With HSEsol, we obtain for RhAuRb2Cl6 in Fm-3m a net moment of 0.00 μB/atom.